ordered AuGa1.5Al0.5 (P-4m2, #115) | DFT-r2SCAN | shear modulus of elasticity: 24.1 GPa | elastic modulus: 66.5 GPa | Poisson's coefficient ν: 0.38 | density ρ: 9.39 g/cm³ | inverse volume compressibility: 93.7 GPa | universal anisotropy index A^U: 0.74
CaZn4Ge2 (P2/m) | DFT-r2SCAN | shear modulus of elasticity: 29.8 GPa | elastic modulus: 78.6 GPa | Poisson's coefficient ν: 0.32 | density ρ: 5.99 g/cm³ | inverse volume compressibility: 72.0 GPa | universal anisotropy index A^U: 1.7